Calculated properties

[B3LYP-D4/C-PCM] aqueous cleavage of the Si-N bond of SiF3-NHSiH3 (a cluster model of silicon nitride) by water (helped by acetic acid), associative attack at 1 molar etchant, with 3 more water molecules included explicitly (remark: this method missed its lab check; ωB97M-V's Si-N barriers are far below those from measured etch rates): Gibbs energy rise at 25 °C (between the two points that set ωB97M-V's barrier) = 17.2 kJ/mol
[B3LYP-D4/C-PCM] the aqueous cleavage of the Si-N bond of Si(OH)3-N(SiH3)2 (a cluster model of silicon nitride) by NH2OH (by its O), 3 further explicit waters, etchant at 1 mol/L, associative path (remark: this method missed its lab check; ωB97M-V's Si-N barriers are far below those from measured etch rates): Gibbs energy rise at 25 °C (between the two points that set ωB97M-V's barrier) = 92.0 kJ/mol
[B3LYP-D4/C-PCM] the aqueous cleavage of the B-O bond of B(OH)F-OSi(OH)3 (a cluster model of borosilicate glass) by H3PO4, 3 further explicit waters, etchant at 1 mol/L, associative path (remark: this method missed its lab check): Gibbs energy rise at 25 °C (between the two points that set ωB97M-V's barrier) = 47.5 kJ/mol
[B3LYP-D4/C-PCM] aqueous-phase Al–O bond breaking by the HF2⁻ anion in aluminum silicate modeled by the Al(OH)2(H2O)-OSi(OH)3 cluster, 3 additional explicit water molecules, 1 M etchant, pathway in which the metal first binds the incoming group (remark: this method missed its lab check; the metal has fewer neighbors than in many solids, so may react far more easily than its film; the metal may hold too few waters; ωB97M-V's barriers on metals are below measured ones; forms with a further bridge, which can be much lower, were left out): Gibbs energy rise at 25 °C (between the two points that set ωB97M-V's barrier) = 57.7 kJ/mol
[B3LYP-D4/C-PCM] the aqueous cleavage of the Si-C bond of SiF3-CH(SiH3)2 (a cluster model of SiC or SiCO) by F⁻, 3 further explicit waters, etchant at 1 mol/L, associative path (remark: this method missed its lab check): Gibbs energy rise at 25 °C (between the two points that set ωB97M-V's barrier) = 130.3 kJ/mol
[B3LYP-D4/C-PCM] aqueous cleavage of the Si-O bond of SiF2-O in the ring SiF2O(SiH2O)2 (a cluster model of strained SiO2) by F⁻, associative attack at 1 molar etchant, with 3 more water molecules included explicitly (remark: this method missed its lab check): Gibbs energy rise at 25 °C (between the two points that set ωB97M-V's barrier) = 27.8 kJ/mol
[B3LYP-D4/C-PCM] Si–N bond cleavage by aqueous HF2⁻ in the silicon nitride cluster model Si(NH2)2F-NHSiH3, associative attack at 1 molar etchant, with 3 more water molecules included explicitly (remark: this method missed its lab check; probably overstates the barrier, as another protonated group would leave first; another path, with a much lower barrier, may be taken instead; ωB97M-V's Si-N barriers are far below those from measured etch rates): Gibbs energy rise at 25 °C (between the two points that set ωB97M-V's barrier) = 71.0 kJ/mol
[B3LYP-D4/C-PCM] cleavage of the Zn–O bond of the Zn(OH)(H2O)2–OIn(OH)2(H2O) cluster by HCl in aqueous solution (model of In, Ga, Zn or Sn oxide, e.g. IGZO or ITO), explicit solvation by 3 extra waters, 1 molar etchant in preassociated form, bond from metal to entering group formed first (remark: this method missed its lab check; the metal has fewer neighbors than in many solids, so may react far more easily than its film; the metal may hold too few waters; ωB97M-V's barriers on metals are below measured ones; forms with a further bridge, which can be much lower, were left out): Gibbs energy rise at 25 °C (between the two points that set ωB97M-V's barrier) = 31.4 kJ/mol